Calculated properties

At the r²SCAN with HSE06's shift level, amorphous Zr53Ta47 oxide (remark: a learned potential made the glass) shows a computed Tauc gap of 4.877 eV and a refractive index at 633 nm of 2.168.

According to r²SCAN with HSE06's shift, amorphous Si60Ba40 oxynitride with 20% N (remark: a learned potential made the glass) has a computed Tauc gap of 4.870 eV and a refractive index at 633 nm of 1.741.

According to r²SCAN with HSE06's shift, a-Ge5Si14Se81 (remark: a learned potential made the glass; this method failed a lab check: Tauc gap, between like materials) has a computed Tauc gap of 1.746 eV.

At the r²SCAN with HSE06's shift level, a-Si0.61Y0.39O1.119N0.457 (remark: a learned potential made the glass) shows a computed Tauc gap of 4.926 eV and a refractive index at 633 nm of 1.876.

At the r²SCAN with HSE06's shift level, amorphous Si55Zr18Mg16P11 oxide (remark: a learned potential made the glass) shows a computed Tauc gap of 5.925 eV and a refractive index at 633 nm of 1.626.

According to r²SCAN with HSE06's shift, a-(HfO2)0.72(SrO)0.18(MgO)0.1 (remark: a learned potential made the glass) has a computed Tauc gap of 5.468 eV and a refractive index at 633 nm of 2.000.

At the r²SCAN with HSE06's shift level, amorphous As32Ge31Te37 (remark: a learned potential made the glass; this method failed a lab check: Tauc gap, between like materials) shows a computed Tauc gap of 0.545 eV.

At the r²SCAN with HSE06's shift level, amorphous As23Se42Te35 (remark: a learned potential made the glass; this method failed a lab check: Tauc gap, between like materials) shows a computed Tauc gap of 0.874 eV.

At the r²SCAN with HSE06's shift level, a-Ga8Ge11Se81 (remark: a learned potential made the glass; this method failed a lab check: Tauc gap, between like materials) shows a computed Tauc gap of 1.490 eV.

At the r²SCAN with HSE06's shift level, a-Al0.67Si0.21Ca0.12O1.048N0.331 (remark: a learned potential made the glass) shows a computed Tauc gap of 5.181 eV and a refractive index at 633 nm of 1.751.

At the r²SCAN with HSE06's shift level, a-Ge46As18Se36 (remark: a learned potential made the glass; this method failed a lab check: Tauc gap, between like materials) shows a computed Tauc gap of 0.616 eV.

According to r²SCAN with HSE06's shift, amorphous Ta82Ti18 oxide (remark: a learned potential made the glass) has a computed Tauc gap of 4.409 eV and a refractive index at 633 nm of 2.144.